Calculated properties

Calculations on an In atom (bonded to 5 O and 1 H; to 6 O without the defect; 2.13 Å from the defect) at an O vacancy with one H 3.4 Å away (charge -1; as H on metal; the missing O was bonded to 3 In and 1 Zn; the metals nearest to the vacant site are In at 1.7 Å, In at 2.0 Å, In at 2.4 Å, In at 2.5 Å and Zn at 3.7 Å) in non-crystalline In-Zn oxide of metal composition In:Zn = 5:1 with r2SCAN meta-GGA (remark: not checked against measurements; a learned potential made the glass; the structure isn't a minimum in HSE06; it may ionize in a larger cell; metals trap two of the electrons, and in HSE06 such forms are almost never as stable as charge +1; without the cell's charged background, about 0.2 eV higher per unit of positive charge; with the core hole its sign may differ) yield an initial-state indium 1s core-electron binding energy minus its mean value in the film without defects of 0.47 eV and a change in the atom's initial-state In 1s binding energy on introducing the defect of 0.41 eV. With r2SCAN meta-GGA, we obtain for an In atom (bonded to 5 O; 3.03 Å from the defect) at an O vacancy (charge 0; the missing O was bonded to 1 In and 2 Zn; nearest metals Zn at 1.6 Å, Zn at 1.6 Å, In at 2.1 Å, Zn at 2.8 Å and In at 3.0 Å) in amorphous 1:1:2 indium-gallium-zinc oxide (remark: not checked against measurements; a learned potential made the glass; with the core hole its sign may differ) an initial-state indium 1s core-electron binding energy minus its mean value in the film without defects of -0.07 eV and a change in the atom's initial-state In 1s binding energy on introducing the defect of 0.02 eV. Calculations on an In atom (bonded to 6 O; 3.87 Å from the defect) at an O vacancy (charge 0; the missing O was bonded to 1 In and 2 Ga; nearest metals In at 1.7 Å, Ga at 1.8 Å, Ga at 2.6 Å, Ga at 3.1 Å and In at 3.8 Å) in amorphous 3:2:1 indium-gallium-zinc oxide with r2SCAN meta-GGA (remark: not checked against measurements; a learned potential made the glass; with the core hole its sign may differ) yield an initial-state indium 1s core-electron binding energy minus its mean value in the film without defects of -0.15 eV and a change in the atom's initial-state In 1s binding energy on introducing the defect of -0.05 eV. With r2SCAN meta-GGA, we obtain for an In atom (bonded to 5 O; 2.68 Å from the defect) at two interstitial H from a split H2 (charge 0; as one H on metal and a hydroxyl; the metals nearest to either H are Zn at 1.7 Å, In at 2.1 Å, Zn at 2.5 Å, Zn at 2.5 Å and In at 2.7 Å) in amorphous InGaZnO4 (cooled at 270 K/ps) (remark: not checked against measurements; a learned potential made the glass; with the core hole its sign may differ) an initial-state indium 1s core-electron binding energy minus its mean value in the film without defects of 0.47 eV and a change in the atom's initial-state In 1s binding energy on introducing the defect of 0.47 eV. With r2SCAN meta-GGA, we obtain for an In atom (bonded to 6 O; 3.45 Å from the defect) at interstitial H (charge -1; as a hydroxyl; nearest metals In at 2.5 Å, In at 2.6 Å, In at 2.8 Å, In at 2.9 Å and In at 3.3 Å) in amorphous In2O3 (a-In2O3) (remark: not checked against measurements; a learned potential made the glass; it may ionize in a larger cell; metals trap two of the electrons, and in HSE06 such forms are almost never as stable as charge +1; without the cell's charged background, about 0.2 eV higher per unit of positive charge; with the core hole its sign may differ) an initial-state indium 1s core-electron binding energy minus its mean value in the film without defects of -0.15 eV and a change in the atom's initial-state In 1s binding energy on introducing the defect of -0.28 eV. With r2SCAN meta-GGA, we obtain for an In atom (with a share of the trapped electrons; neighbours O at 2.16, 2.18 and 2.19 Å; nearest metal In at 3.20 Å; 1.82 Å from the defect) at an O vacancy (charge 0; the missing O was bonded to 4 In; nearest metals In at 1.8 Å, In at 2.0 Å, In at 2.4 Å, In at 2.7 Å and In at 3.9 Å) in amorphous 10:1:1 indium-gallium-zinc oxide (remark: not checked against measurements; a learned potential made the glass; with the core hole its sign may differ) an initial-state indium 1s core-electron binding energy minus its mean value in the film without defects of 0.42 eV and a change in the atom's initial-state In 1s binding energy on introducing the defect of 0.26 eV. With r2SCAN meta-GGA, we obtain for an In atom (neighbours O at 2.14, 2.14, 2.15, 2.19 and 2.22 Å; H at 2.06 Å; nearest metal In at 3.19 Å; 2.06 Å from the defect) at an O vacancy holding one H (charge +1; as H on metal; the missing O was bonded to 3 In; nearest metals In at 2.1 Å, In at 2.2 Å, In at 2.2 Å, In at 3.0 Å and In at 3.5 Å) in amorphous 4:1:1 indium-gallium-zinc oxide (remark: not checked against measurements; a learned potential made the glass; without the cell's charged background, about 0.2 eV higher per unit of positive charge; with the core hole its sign may differ) an initial-state indium 1s core-electron binding energy minus its mean value in the film without defects of 0.43 eV and a change in the atom's initial-state In 1s binding energy on introducing the defect of 0.48 eV. With r2SCAN meta-GGA, we obtain for an In atom (bonded to 6 O; 2.52 Å from the defect) at an O vacancy holding two H (charge +2; as one H on metal and a hydroxyl; the missing O was bonded to 2 In and 2 Ga; nearest metals Ga at 2.0 Å, In at 2.3 Å, Ga at 2.3 Å, In at 3.0 Å and In at 3.3 Å) in non-crystalline In-Ga oxide of metal composition In:Ga = 1:1 (remark: not checked against measurements; a learned potential made the glass; without the cell's charged background, about 0.2 eV higher per unit of positive charge; with the core hole its sign may differ) an initial-state indium 1s core-electron binding energy minus its mean value in the film without defects of -0.38 eV and a change in the atom's initial-state In 1s binding energy on introducing the defect of 0.43 eV. Calculations on an In atom (bonded to 6 O; 3.50 Å from the defect) at an O vacancy (charge +2; the missing O was bonded to 4 In; nearest metals In at 2.2 Å, In at 2.4 Å, In at 2.6 Å, In at 2.7 Å and In at 3.5 Å) in non-crystalline In-Ga oxide of metal composition In:Ga = 2:1 with r2SCAN meta-GGA (remark: not checked against measurements; a learned potential made the glass; without the cell's charged background, about 0.2 eV higher per unit of positive charge; with the core hole its sign may differ) yield an initial-state indium 1s core-electron binding energy minus its mean value in the film without defects of -0.18 eV and a change in the atom's initial-state In 1s binding energy on introducing the defect of 0.34 eV. Calculations on an In atom (bonded to 6 O; 2.25 Å from the defect) at an O vacancy with one H 3.9 Å away (charge -1; as H on metal; the missing O was bonded to 1 In, 2 Ga and 1 Zn; the metals nearest to the vacant site are Ga at 1.8 Å, In at 2.0 Å, In at 2.2 Å, Zn at 2.5 Å and In at 3.2 Å) in amorphous In-Ga-Zn oxide (In:Ga:Zn = 1:2:1) with r2SCAN meta-GGA (remark: not checked against measurements; a learned potential made the glass; the structure isn't a minimum in HSE06; metals trap two of the electrons, and in HSE06 such forms are almost never as stable as charge +1; without the cell's charged background, about 0.2 eV higher per unit of positive charge; with the core hole its sign may differ) yield an initial-state indium 1s core-electron binding energy minus its mean value in the film without defects of -0.12 eV and a change in the atom's initial-state In 1s binding energy on introducing the defect of 0.28 eV. Calculations on an In atom (bonded to 4 O; 3.69 Å from the defect) at an O vacancy holding one H (charge +1; as H on metal; the missing O was bonded to 2 In and 2 Zn; nearest metals Zn at 1.9 Å, In at 2.2 Å, In at 2.4 Å, Zn at 2.7 Å and Zn at 3.6 Å) in non-crystalline In-Zn oxide of metal composition In:Zn = 1:5 with r2SCAN meta-GGA (remark: not checked against measurements; a learned potential made the glass; without the cell's charged background, about 0.2 eV higher per unit of positive charge; with the core hole its sign may differ) yield an initial-state indium 1s core-electron binding energy minus its mean value in the film without defects of 0.53 eV and a change in the atom's initial-state In 1s binding energy on introducing the defect of 0.03 eV. Calculations on an In atom (neighbours O at 2.12, 2.16, 2.16 and 2.20 Å; H at 1.82 Å; nearest metal In at 3.24 Å; 1.82 Å from the defect) at an O vacancy holding two H (charge 0; as two H on metals; the missing O was bonded to 4 In; nearest metals In at 1.7 Å, In at 2.4 Å, In at 2.4 Å, In at 2.8 Å and Zn at 3.7 Å) in amorphous In-Zn oxide (In:Zn = 2:1) with r2SCAN meta-GGA (remark: not checked against measurements; a learned potential made the glass; includes a lasting rearrangement of the glass; with the core hole its sign may differ) yield an initial-state indium 1s core-electron binding energy minus its mean value in the film without defects of 0.25 eV and a change in the atom's initial-state In 1s binding energy on introducing the defect of -0.12 eV. With r2SCAN meta-GGA, we obtain for an In atom (bonded to 6 O; 3.82 Å from the defect) at interstitial H (charge -1; as a hydroxyl; nearest metals Zn at 2.4 Å, Ga at 2.6 Å, In at 2.7 Å, In at 2.8 Å and Ga at 3.0 Å) in amorphous 2:3:1 indium-gallium-zinc oxide (remark: not checked against measurements; a learned potential made the glass; it may ionize in a larger cell; metals trap two of the electrons, and in HSE06 such forms are almost never as stable as charge +1; without the cell's charged background, about 0.2 eV higher per unit of positive charge; with the core hole its sign may differ) an initial-state indium 1s core-electron binding energy minus its mean value in the film without defects of -0.22 eV and a change in the atom's initial-state In 1s binding energy on introducing the defect of -0.30 eV. With r2SCAN meta-GGA, we obtain for an In atom (bonded to 4 O and 1 H; to 5 O without the defect; 2.33 Å from the defect) at an O vacancy holding one H (charge +1; as H on metal; the missing O was bonded to 2 In and 1 Zn; nearest metals Zn at 1.8 Å, In at 2.0 Å, In at 2.3 Å, In at 3.2 Å and Zn at 3.5 Å) in amorphous In-Zn oxide (In:Zn = 1:2) (remark: not checked against measurements; a learned potential made the glass; without the cell's charged background, about 0.2 eV higher per unit of positive charge; with the core hole its sign may differ) an initial-state indium 1s core-electron binding energy minus its mean value in the film without defects of 0.68 eV and a change in the atom's initial-state In 1s binding energy on introducing the defect of 0.65 eV. With r2SCAN meta-GGA, we obtain for an In atom (with a share of the trapped electrons; neighbours O at 2.15, 2.17, 2.21 and 2.27 Å; nearest metal In at 3.02 Å; 1.74 Å from the defect) at an O vacancy holding one H (charge -1; as H on metal; the missing O was bonded to 4 In; nearest metals In at 1.7 Å, In at 2.3 Å, In at 2.4 Å, In at 2.7 Å and In at 3.2 Å) in amorphous In-Ga oxide (In:Ga = 3:1) (remark: not checked against measurements; a learned potential made the glass; it may ionize in a larger cell; metals trap two of the electrons, and in HSE06 such forms are almost never as stable as charge +1; without the cell's charged background, about 0.2 eV higher per unit of positive charge; with the core hole its sign may differ) an initial-state indium 1s core-electron binding energy minus its mean value in the film without defects of 0.36 eV and a change in the atom's initial-state In 1s binding energy on introducing the defect of 0.31 eV. Calculations on an In atom (bonded to 6 O; 3.98 Å from the defect) at interstitial H (charge -1; as H on metal; nearest metals Zn at 1.7 Å, In at 1.9 Å, In at 2.7 Å, In at 3.3 Å and Ga at 3.3 Å) in amorphous 5:1:3 indium-gallium-zinc oxide with r2SCAN meta-GGA (remark: not checked against measurements; a learned potential made the glass; usually not the lowest form at this charge; without the cell's charged background, about 0.2 eV higher per unit of positive charge; with the core hole its sign may differ) yield an initial-state indium 1s core-electron binding energy minus its mean value in the film without defects of -0.38 eV and a change in the atom's initial-state In 1s binding energy on introducing the defect of -0.13 eV. Calculations on an In atom (bonded to 6 O; to 5 O without the defect; 3.69 Å from the defect) at an O vacancy holding two H (charge 0; as two H on metals; the missing O was bonded to 1 In and 2 Ga; nearest metals Ga at 2.0 Å, Ga at 2.2 Å, In at 2.3 Å, Ga at 2.8 Å and Ga at 3.5 Å) in non-crystalline In-Ga oxide of metal composition In:Ga = 1:2 with r2SCAN meta-GGA (remark: not checked against measurements; a learned potential made the glass; with the core hole its sign may differ) yield an initial-state indium 1s core-electron binding energy minus its mean value in the film without defects of 0.01 eV and a change in the atom's initial-state In 1s binding energy on introducing the defect of 0.00 eV. Calculations on an In atom (bonded to 5 O and 1 H; to 6 O without the defect; 2.01 Å from the defect) at an O vacancy holding two H (charge +2; as one H on metal and a hydroxyl; the missing O was bonded to 2 In and 2 Zn; nearest metals Zn at 1.9 Å, In at 2.1 Å, Zn at 2.6 Å, In at 3.0 Å and In at 3.6 Å) in non-crystalline In-Zn oxide of metal composition In:Zn = 1:1 with r2SCAN meta-GGA (remark: not checked against measurements; a learned potential made the glass; without the cell's charged background, about 0.2 eV higher per unit of positive charge; with the core hole its sign may differ) yield an initial-state indium 1s core-electron binding energy minus its mean value in the film without defects of 0.47 eV and a change in the atom's initial-state In 1s binding energy on introducing the defect of 0.54 eV. With r2SCAN meta-GGA, we obtain for an In atom (bonded to 6 O; 3.48 Å from the defect) at interstitial H (charge +1; as a hydroxyl; nearest metals Zn at 2.5 Å, In at 2.5 Å, In at 2.8 Å, In at 2.9 Å and Ga at 2.9 Å) in amorphous 3:1:2 indium-gallium-zinc oxide (remark: not checked against measurements; a learned potential made the glass; without the cell's charged background, about 0.2 eV higher per unit of positive charge; with the core hole its sign may differ) an initial-state indium 1s core-electron binding energy minus its mean value in the film without defects of 0.09 eV and a change in the atom's initial-state In 1s binding energy on introducing the defect of -0.01 eV. With r2SCAN meta-GGA, we obtain for an In atom (bonded to 5 O; 2.57 Å from the defect) at interstitial H (charge -1; as a hydroxyl; nearest metals In at 2.6 Å, Zn at 2.6 Å, Zn at 2.6 Å, In at 2.7 Å and In at 2.8 Å) in amorphous 2:1:2 indium-gallium-zinc oxide (remark: not checked against measurements; a learned potential made the glass; it may ionize in a larger cell; metals trap two of the electrons, and in HSE06 such forms are almost never as stable as charge +1; without the cell's charged background, about 0.2 eV higher per unit of positive charge; with the core hole its sign may differ) an initial-state indium 1s core-electron binding energy minus its mean value in the film without defects of 0.17 eV and a change in the atom's initial-state In 1s binding energy on introducing the defect of -0.06 eV. With r2SCAN meta-GGA, we obtain for an In atom (with a share of the trapped electrons; neighbours O at 2.10, 2.17 and 2.28 Å; nearest metal Ga at 2.66 Å; 1.72 Å from the defect) at an O vacancy with one H 3.6 Å away (charge -1; as H on metal; the missing O was bonded to 1 In, 2 Ga and 1 Zn; the metals nearest to the vacant site are Ga at 1.3 Å, In at 1.7 Å, Zn at 2.7 Å, Ga at 3.1 Å and Zn at 3.3 Å) in amorphous 2:1:3 indium-gallium-zinc oxide (remark: not checked against measurements; a learned potential made the glass; metals trap two of the electrons, and in HSE06 such forms are almost never as stable as charge +1; without the cell's charged background, about 0.2 eV higher per unit of positive charge; with the core hole its sign may differ) an initial-state indium 1s core-electron binding energy minus its mean value in the film without defects of 0.33 eV and a change in the atom's initial-state In 1s binding energy on introducing the defect of -0.07 eV. Calculations on an In atom (bonded to 6 O; 2.92 Å from the defect) at an O vacancy with one H 2.6 Å away (charge -1; as H on metal; the missing O was bonded to 1 In and 2 Ga; the metals nearest to the vacant site are Ga at 1.4 Å, In at 1.9 Å, Ga at 2.1 Å, Zn at 3.1 Å and Ga at 3.4 Å) in amorphous 1:4:1 indium-gallium-zinc oxide with r2SCAN meta-GGA (remark: not checked against measurements; a learned potential made the glass; metals trap two of the electrons, and in HSE06 such forms are almost never as stable as charge +1; without the cell's charged background, about 0.2 eV higher per unit of positive charge; with the core hole its sign may differ) yield an initial-state indium 1s core-electron binding energy minus its mean value in the film without defects of 0.04 eV and a change in the atom's initial-state In 1s binding energy on introducing the defect of 0.15 eV. Calculations on an In atom (bonded to 5 O; to 6 O without the defect; 2.04 Å from the defect) at an O vacancy (charge 0; the missing O was bonded to 2 In, 1 Ga and 1 Zn; nearest metals Ga at 1.4 Å, In at 2.0 Å, In at 2.2 Å, Zn at 2.6 Å and Ga at 3.2 Å) in amorphous In-Ga-Zn oxide (In:Ga:Zn = 3:1:1) with r2SCAN meta-GGA (remark: not checked against measurements; a learned potential made the glass; it may ionize in a larger cell; with the core hole its sign may differ) yield an initial-state indium 1s core-electron binding energy minus its mean value in the film without defects of -0.02 eV and a change in the atom's initial-state In 1s binding energy on introducing the defect of 0.40 eV.